We ran GGA-PBEsol on PtSeO4 in I-4 and found that its bulk modulus is 53 GPa.